At the r2SCAN on r2SCAN+rVV10 geometries level, a free-standing (010) film of 6 cation layers cut from polar orthorhombic (Pca21) Hf0.5Zr0.5O2 (polar axis c, Hf and Zr in alternate planes, 1×2 cell, bare) (remark: not checked against measurements; it may have no barrier to the lower form; only metastable) shows a size of the vacuum-level shift from one face to the other of 0.80 eV.